Simulation summary

[DFT-LDA] trigonal In2GaAs3 in No. 156: enthalpy of formation = -0.2 eV per atom